monoclinic In3Te4Br in Cm | a photovoltaic cell's simulation (drift-diffusion, with HSE06's gap and AMSET on r2SCAN's bands) | solar cell efficiency: 11.2 % | FF under sunlight: 67 % | short-circuit current density Jsc normalized to solar irradiance: 330 mA/W | Voc under sunlight: 0.51 V
monoclinic AlInZnAs2Te in Cm, light: sun, lifetime: 1, gap: HSE06, bands: semilocal | a photovoltaic cell's simulation (drift-diffusion, with HSE06's gap and AMSET on r2SCAN's bands) | solar cell efficiency: 18.9 % | Voc under sunlight: 0.93 V | short-circuit current density Jsc normalized to solar irradiance: 251 mA/W | FF under sunlight: 81 %
orthorhombic In2CdP2Te in Imm2, light: sun, lifetime: 1, gap: HSE06, bands: semilocal | a photovoltaic cell's simulation (drift-diffusion, with HSE06's gap and AMSET on r2SCAN's bands) | solar cell efficiency: 15.0 % | Voc under sunlight: 0.51 V | short-circuit current density Jsc normalized to solar irradiance: 404 mA/W | FF under sunlight: 72 %
rhombohedral BiMg2LiTe in R3m, light: sun, lifetime: 1, gap: HSE06, bands: semilocal | a photovoltaic cell's simulation (drift-diffusion, with HSE06's gap and AMSET on r2SCAN's bands) | solar cell efficiency: 10.5 % | Voc under sunlight: 0.38 V | short-circuit current density Jsc normalized to solar irradiance: 417 mA/W | FF under sunlight: 66 %
In3GaAl4As8 in P-42m, light: sun, lifetime: 1, gap: HSE06, bands: semilocal | a photovoltaic cell's simulation (drift-diffusion, with HSE06's gap and AMSET on r2SCAN's bands) | solar cell efficiency: 19.5 % | Voc under sunlight: 0.87 V | short-circuit current density Jsc normalized to solar irradiance: 279 mA/W | FF under sunlight: 80 %
orthorhombic InMgAsTe in Pmn2_1, light: sun, lifetime: 1, gap: HSE06, bands: semilocal | a photovoltaic cell's simulation (drift-diffusion, with HSE06's gap and AMSET on r2SCAN's bands) | solar cell efficiency: 18.5 % | Voc under sunlight: 0.82 V | short-circuit current density Jsc normalized to solar irradiance: 284 mA/W | FF under sunlight: 79 %
tetragonal SnBeAg2Se4 in I-4, light: sun, lifetime: 1, gap: HSE06, bands: semilocal | a photovoltaic cell's simulation (drift-diffusion, with HSE06's gap and AMSET on r2SCAN's bands) | solar cell efficiency: 17.2 % | Voc under sunlight: 0.74 V | short-circuit current density Jsc normalized to solar irradiance: 304 mA/W | FF under sunlight: 77 %
rhombohedral BiAsTeSe2 in R3m | a photovoltaic cell's simulation (drift-diffusion, with HSE06's gap and AMSET on r2SCAN's bands) | solar cell efficiency: 0 %
tetragonal AlLiGe2As4 in I-4, light: sun, lifetime: 1, gap: HSE06, bands: semilocal | a photovoltaic cell's simulation (drift-diffusion, with HSE06's gap and AMSET on r2SCAN's bands) | solar cell efficiency: 12.8 % | Voc under sunlight: 0.61 V | short-circuit current density Jsc normalized to solar irradiance: 280 mA/W | FF under sunlight: 75 %